{"formula": "BaBiHfSb", "sg": "R3m, rhombohedral", "xc": "PET-OMat-S (machine-learned potential)", "Voigt–Reuss–Hill shear modulus [GPa]": 24.12, "polycrystalline Young's modulus (Hill) [GPa]": 61.69, "elastic stiffness coefficient c11 [GPa]": 73.81, "elastic stiffness coefficient c12 [GPa]": 22.30, "elastic stiffness coefficient c13 [GPa]": 38.53, "elastic stiffness coefficient c33 [GPa]": 76.11}
{"formula": "Al4CuRh", "sg": "I422, tetragonal", "xc": "PET-MAD-S 1.6 (machine-learned potential)", "Voigt–Reuss–Hill shear modulus [GPa]": 18.33, "polycrystalline Young's modulus (Hill) [GPa]": 52.17, "elastic stiffness coefficient c11 [GPa]": 139.7, "elastic stiffness coefficient c12 [GPa]": 133.4, "elastic stiffness coefficient c13 [GPa]": 82.94, "elastic stiffness coefficient c33 [GPa]": 143.3}
{"formula": "AlAs6Ga2In3", "sg": "P1, triclinic", "xc": "PET-OMat-S (machine-learned potential)", "Voigt–Reuss–Hill shear modulus [GPa]": 29.69, "polycrystalline Young's modulus (Hill) [GPa]": 75.17, "highest zone-center phonon frequency of the computed cell [cm-1]": 323.9, "E_mix (ref. In2GaAs3 and Al2GaAs3, both Imm2) [meV atom⁻¹]": 4.812, "νH": 0.266, "estimated Vickers hardness (empirical correlation) [GPa]": 4.482}
{"formula": "CsK3S6", "sg": "Cm, monoclinic", "xc": "PET-OMAD-S+D3(BJ) (machine-learned potential)", "Voigt–Reuss–Hill shear modulus [GPa]": 11.74, "polycrystalline Young's modulus (Hill) [GPa]": 29.98, "highest zone-center phonon frequency of the computed cell [cm-1]": 458.8, "νH": 0.277, "polycrystalline longitudinal elastic wave velocity vl [km s⁻¹]": 3.644, "polycrystalline transverse sound velocity [km s⁻¹]": 2.023}